Calculated properties

| formula | symmetry | functional | Drude plasma frequency [eV] | rms Fermi velocity ⟨v_F²⟩^(1/2) [×10⁵ m/s] | λ × ρ_0 [×10⁻¹⁶ Ω m²] | plasma frequency along the direction where it is lowest [eV] | maximum plasma frequency [eV] | figure of merit ρλ along the optimal transport axis [×10⁻¹⁶ Ω m²] |
|---|---|---|---|---|---|---|---|---|
| Ni₆GaGe | P4/mmm | r²SCAN | 2.60 | 2.07 | 18.2 | 2.50 | 2.65 | 17.7 |
| Pd₄Ag₃Ga | I4/mmm | r²SCAN | 5.17 | 8.05 | 16.0 | 4.93 | 5.63 | 13.4 |
| Ba₃Pt₃Sn | Cmcm | r²SCAN | 2.77 | 3.60 | 26.0 | 1.23 | 3.44 | 18.1 |
| Zr₃Co₄Ga₂ | C2/m | r²SCAN | 2.28 | 2.14 | 22.4 | 1.61 | 2.79 | 15.7 |
| RuSi | Pnma | r²SCAN | 3.45 | 3.11 | 13.9 | 3.32 | 3.60 | 13.0 |
| Mg2TaAl5 | I4/mmm | r²SCAN | 4.68 | 5.96 | 14.9 | 3.47 | 5.19 | 12.1 |
| La₃Ni₃Ge₂ | Cmcm | r²SCAN | 1.95 | 2.36 | 33.2 | 1.53 | 2.47 | 22.0 |
| MgRh₃Si₇ | R3̄c | r²SCAN | 2.93 | 4.46 | 27.5 | 2.87 | 3.04 | 26.4 |
| K₂Pd₂NpS₄ | C2/m | r²SCAN | 1.69 | 2.84 | 49.5 | 0.27 | 2.88 | 17.1 |
| Sr₂NiZn₃Ge₄ | P4̄m2 | r²SCAN | 4.75 | 6.58 | 15.7 | 3.00 | 5.41 | 12.2 |
| CrFe₂CoP₂ | Pmc2₁ | r²SCAN | 0.81 | 0.85 | 67.9 | 0.61 | 0.98 | 49.5 |
| CeZnAsO | P4/nmm | r²SCAN | 0.36 | 1.33 | 698 | 0.16 | 0.42 | 525 |
| Nb2RhSe6 | C2/m | r2SCAN+rVV10 | 2.36 | 3.96 | 36.2 | 0.61 | 3.83 | 14.3 |
| BaPd₂SnSb | P4/nmm | r²SCAN | 4.05 | 5.41 | 18.5 | 2.33 | 4.68 | 13.8 |
| UNpSbN₂ | I4mm | r²SCAN | 0.58 | 1.88 | 311 | 0.16 | 0.70 | 214 |
| Sr3Ga2Ge4 | C2/m | r²SCAN | 1.10 | 4.04 | 181 | 0.68 | 1.43 | 119 |